Calculated properties

## delafossite CuLaO2 (R-3m, no. 166), Li_Cu defect, 1 in 8
DFT-r2SCAN results
substitution energy E_sub: -1.79 eV

## FeNiPt2 (P4/mmm, no. 123), In_Fe defect, 1 in 8
DFT-PBEsol results
substitution energy E_sub: -0.47 eV